DFT results

Task: estimate the HSE06+BSE result for monoclinic PbCd3S4 (Pm).
Answer: median ħω of optical transitions 4.760 eV

Task: estimate the PBEsol result for orthorhombic MgAsP (C222) (sheared by +0.75% between the [001] and [010] axes).
Answer: median ħω of optical transitions 3.653 eV, strain energy 0.102 meV per atom and shearing stress 0.195 GPa

Q: What does PBEsol give for HgZnTe2 (P3m1) (remark: doubtful: so small a gap may close between the k-points)?
A: The median ħω of optical transitions is 3.156 eV.

Q: What does PBEsol give for cubic perovskite potassium niobate (+3% [001] uniaxial strain)?
A: The median ħω of optical transitions is 4.892 eV, the strain energy is 12.27 meV per atom and the uniaxial tensile stress (negative in compression) is 10.15 GPa.

Task: estimate the OFR2 result for orthorhombic POCl3 (Pmn21) (pressure: 3 GPa).
Answer: median ħω of optical transitions 10.11 eV

Task: estimate the PBEsol result for rhombohedral Ba2SrIn3Ge3H3 (R3).
Answer: median ħω of optical transitions 2.290 eV and harmonic mean of the directional hole effective masses 0.751 m₀

Task: estimate the r2SCAN result for tetragonal In2SSe2 (I41md) (pressure: 2 GPa).
Answer: median ħω of optical transitions 5.696 eV

Task: estimate the PBEsol result for monoclinic ScNaS2O8 (C2/m).
Answer: median ħω of optical transitions 10.47 eV

Q: What does r2SCAN+rVV10 give for PbS (Cmcm) (at 8 GPa)?
A: The median ħω of optical transitions is 3.456 eV.

Task: estimate the TM result for tetragonal ordered CdS0.8Se0.2 (I4/m) (+1% [001] uniaxial strain).
Answer: median ħω of optical transitions 4.508 eV, strain energy 0.588 meV per atom and uniaxial tensile stress (negative in compression) 1.118 GPa

Task: estimate the PBEsol result for 2H-YCuO2 (P63/mmc).
Answer: median ħω of optical transitions 6.099 eV

Task: estimate the LAK result for rhombohedral SrB2PtO6 (R-3).
Answer: median ħω of optical transitions 7.760 eV

Task: estimate the r2SCAN result for Sn3GeTe4 (P2/c).
Answer: median ħω of optical transitions 1.544 eV

Q: What does PBEsol give for trigonal InPbGaF6 (P312) (constrained to the InCdGaF6 lattice)?
A: The median ħω of optical transitions is 6.433 eV.

Task: estimate the SCAN result for tetragonal GeSe2 (germanium diselenide) (P41212).
Answer: median ħω of optical transitions 4.684 eV

Q: What does HSE06 give for CsSnBr3 (P4/mbm)?
A: The median ħω of optical transitions is 5.217 eV.

Task: estimate the PBEsol result for PtTl2F6 (P-3m1) (+3% uniaxial strain along [1-100]).
Answer: median ħω of optical transitions 6.841 eV, strain energy 1.064 meV per atom and uniaxial tensile stress (negative in compression) 0.822 GPa

Q: What does r2SCAN give for monoclinic B8N2AsP3Sb2 (C2)?
A: The median ħω of optical transitions is 5.642 eV.

Q: What does r2SCAN give for monoclinic Mg2PbZnTe4 (Pm) (+1.5% [100] uniaxial strain)?
A: The median ħω of optical transitions is 4.380 eV, the strain energy is 0.714 meV per atom and the uniaxial tensile stress (negative in compression) is 0.463 GPa.

Q: What does r2SCAN give for trigonal NaAlW2O8 (sodium aluminum tungstate) (P-3m1)?
A: The median ħω of optical transitions is 8.678 eV.

Q: What does rev-vdW-DF2 give for trigonal ordered Hf0.25Zr0.75S1.5Se0.5 (P3m1)?
A: The median ħω of optical transitions is 2.951 eV.

Task: estimate the SOGGA result for tetragonal MgSnS2 (P4/nmm) (constrained to the MgSnSe2 lattice).
Answer: median ħω of optical transitions 2.837 eV

Q: What does MS0 give for orthorhombic HfO3 (Cmcm)?
A: The median ħω of optical transitions is 10.03 eV.

Task: estimate the r2SCAN+D3(BJ) result for trigonal MgAl2SnO6 (P-3m1) (pressure: 6 GPa).
Answer: median ħω of optical transitions 10.90 eV